Calculations on Ba-doped SrTiO₃ perovskite (3 Ba replacing Sr per 4 f.u.) (lowest arrangement found, (110) film at 0% biaxial strain, space group Pm, pseudocubic axes a ≤ b) with DFT-LDA (remark: not checked against measurements; for one orientation of the dopants; omits the quantum motion that keeps real SrTiO3 non-polar; includes local shifts around the defects) yield an average polar displacement of Ti along a of 0.065 angstrom, an average polar displacement of Ti along b of 0.065 angstrom and an average Ti polar off-centering along c of 0.063 angstrom.